DFT results

formula	symmetry	case	method	remark	result
B1 MgO	-	N-on-O substitution, M_tot = 1 μ_B at q = 0, M_tot = 0 μ_B at q = -1	r²SCAN	such values missed their lab check	emission width at 0 K (electron capture at charge 0) 0.71 eV
clean Pd(111) surface	-	surface Pd atom (bonded to 9 Pd, and to Cl of the adsorbate; 0.1 Å above the adsorbate-free surface's top heavy atom; one of 7 alike) beside the adsorbed product of the step MoCl5 → MoCl4* + Cl*, surface concentration Γ = 0.95 nm⁻²	r²SCAN on r²SCAN+rVV10 geometries	may be in another magnetic state; the product may have lower forms	Bader charge of Pd (ground state) 0.08 e; Bader charge of Pd (with the core hole, counting its charge) 0.25 e; range of the initial-state Pd 3d5/2 shifts over the like atoms (highest less lowest) 0.16 eV
In-doped antipolar orthorhombic Pbca ZrO₂ with 6.25% In on the cation sites and 1.56% charge-compensating O vacancies on the O sites	-	on a (001) polar-phase template at 0% epitaxial strain, in its own energetically favored orientation, one Zr₃₀In₂O₆₃ quasirandom configuration	r²SCAN+rVV10	not checked against measurements	energy relative to the polar Pca21 film -9.6 meV per formula unit
a free-standing (010) film of 6 cation layers cut from polar orthorhombic (Pca21) ZrO2	-	polar axis c, with 1 × (O added as a peroxide) on each face per 27 Å² cell	r²SCAN on r²SCAN+rVV10 geometries	not checked against measurements; the bare film is only metastable	energy change from the bare film (per O added as a peroxide, taking up O2, negative if favorable) 0.092 eV
a-Si₃N₄ with 4.3 NH₂/nm² and 4.3 NH/nm²	-	etch step (*N)2(*NH)Si(NH2) + HF(g) → (*N)2(*NH)SiF + NH3(g) (HF replacing NH2), surface Si with pre-reaction bonds to N of 1.71, 1.71, 1.81 and 1.85 Å, of which the 1.71 Å one breaks, lateral cell area 1.16 nm²	transition-state theory on rev-vdW-DF2//r²SCAN+rVV10	r2SCAN+rVV10 missed its lab check on barriers; a proton is already shared or passed in the adsorbed state; its edge-sharing tetrahedra may be unusually reactive; one patch of a glass that a learned potential made; one site of one small amorphous model; other bonds change too; the surface is metastable, as it has a lower form	log10 of the rate constant of crossing the barrier in s⁻¹ (from the adsorbed state, 25 °C) -5.2; log10 of the rate constant of crossing the barrier in s⁻¹ (from the adsorbed state, 250 °C) 2.6; log10 of the rate constant of crossing the barrier in s⁻¹ (from the adsorbed state, 600 °C) 6.7
polar orthorhombic (Pca21) HfO2 with Sn on 6.25% of the cation sites	-	(111) film at -2% biaxial strain, one quasi-random Hf30Sn2O64 cell, uniform polarization reversal with oxygen crossing the cation planes, through Pbcm	GGA-PBEsol	not checked against measurements	switching barrier 146.2 meV per formula unit; energy of the reversed state relative to the start, with the dopants left in place -3.3 meV per formula unit; spontaneous polarization (half the charge switched along c) 67.2 μC/cm²
attack of H₃PO₄ on SiF₃-OTi(OH)₃ (a cluster representing titanium silicate) that breaks the Si–O bond in water	-	with 3 extra explicit water molecules and 1 M etchant, via an associative route	r²SCAN-D4/SMD//B3LYP-D4	this method missed its lab check; the change with temperature is unreliable; the vibrations don't confirm a saddle; the metal has fewer neighbors than in many solids, so may react far more easily than its film; the metal may hold too few waters; forms with a further bridge, which can be much lower, were left out	log10 of the Eyring rate per bond in s⁻¹ (80 °C, 1 mol/L of etchant) 6.1; log10 of the Eyring rate per bond in s⁻¹ (160 °C, 1 mol/L of etchant) 5.6
Ga adatom on Ru(101̄0)	-	-	transition-state theory on PBEsol	the same calculation in r2SCAN+rVV10 missed its lab check on barriers	rate per path of hopping in the easiest direction (25 °C) 7.9e+06 s⁻¹; rate per path of hopping in the easiest direction (100 °C) 1.3e+08 s⁻¹; rate per path of hopping in the easiest direction (250 °C) 3.1e+09 s⁻¹; rate per path of hopping in the easiest direction (400 °C) 1.8e+10 s⁻¹
quartz (SiO₂)	#154	defect pair of an Al-on-Si substitution and interstitial Na, charge 0, atom: Na with 6 O at 2.16 to 2.65 Å, part of the defect	r²SCAN ΔSCF	such values missed their lab check, which had only other elements	core-level Na 1s binding-energy shift (relative to interstitial Na at charge +1) -1.21 eV; initial-state part of the Na 1s shift (relative to interstitial Na at charge +1) -1.18 eV; final-state (screening) part of the Na 1s shift (relative to interstitial Na at charge +1) -0.03 eV
monoclinic HfO₂	-	defect pair of a Ca-on-Hf substitution and a W-on-Hf substitution, charge -1, spin 1/2, about C1 symmetry, nucleus: W with 7 O at 1.90 to 2.22 Å, part of the defect and with the most spin	HSE	transition-metal guests' couplings missed their lab check; much of the isotropic part may be the PAW potential's error; the PAW potential made test molecules' isotropic parts too large; the orbital term is left out, and may be large; the isotropic part lacks core polarization; in a test radical the isotropic part was over 25% off the all-electron value	principal ¹⁸³W hyperfine value (smallest in size) -105 MHz; principal ¹⁸³W hyperfine value (middle in size) -203 MHz; principal ¹⁸³W hyperfine value (largest in size) -223 MHz
Ta(NH₂)I₄_ad + H_ad → Ta(NH₂)I₃_ad + HI_ad on TaN(101̄1) (ε phase, N-terminated)	-	-	r²SCAN+rVV10//rev-vdW-DF2	the same calculation in rev-vdW-DF2 missed its lab check; the barrier may be far too high, as the path may not begin at the reactant's lowest pose; no saddle, and the path may rise further	energy of the proposed path's top above the separately adsorbed reactants 2.39 eV
diamond cubic Si	#227	defect pair of Au on a lattice site and In on a lattice site, 0 charge state, spin-1, near-C_3v symmetry	HSE	the ground state is unsure	net spin on all the Au atoms 0.31 electrons; net spin on all the In atoms 0.01 electrons; net spin on all the Si atoms 1.68 electrons
reaction Ru(CO)4* → Ru(CO)3* + CO* on Ru/Si-terminated CsCl-type RuSi(110) precovered with 10.3 H per nm²	-	in-plane cell area 0.97 nm²	harmonic transition-state theory on rev-vdW-DF2	this method missed its lab check on clean surfaces' barriers; the layer rearranges into a higher form than its reference, and a lower one may exist; only an estimate, as no saddle converged; may be too fast, as any rise to the separated fragments isn't counted	log10 of the reaction probability per collision from the gas (300 °C, if the layer doesn't block it) 0.0
AlN (wurtzite), Sr content 25% and Hf content 25% of cation sites	-	zero stress, single Al₂₄Sr₁₂Hf₁₂N₄₈ SQS, homogeneous polarization switching via the nonpolar h-BN-like phase	GGA-PBEsol	the same calculation in r2SCAN+rVV10 missed its lab check; real films switch at far lower fields	intrinsic coercive field from the path's steepest slope (forward) 25.8 MV/cm; intrinsic coercive field from the path's steepest slope (backward) 16.4 MV/cm
the reaction Nb(CH3)3Cl2* → Nb(CH3)3Cl* + Cl* on Si-terminated NbSi2(10-12) precovered with 6.5 CH3 per nm²	-	1.53 nm² cell	harmonic transition-state theory on r²SCAN+rVV10//rev-vdW-DF2	the same calculation in rev-vdW-DF2 missed its lab check on clean surfaces' barriers; the surface itself rearranges; the barrier may be far too high, as the path may not begin at the reactant's lowest pose; the layer rearranges into a higher form than its reference, and a lower one may exist; may include a further rebuilding of the surface; no saddle was found on the path; may be too fast, as any rise to the separated fragments isn't counted	log10 of the forward rate constant in s⁻¹ (200 °C) -11.6; log10 of the forward rate constant in s⁻¹ (300 °C) -8.0; log10 of the forward rate constant in s⁻¹ (400 °C) -5.4
polar orthorhombic (Pca21) Hf₀.₅Zr₀.₅O₂ with Y on 12.5% of the cation sites and F on 6.25% of the anion sites	-	0 GPa, Hf₁₄Zr₁₄Y₄O₆₀F₄ quasirandom supercell, single configuration	r²SCAN+rVV10	-	volume per cation site 34.34 Å³; mean polar displacement of the anions from their fluorite sites 0.276 Å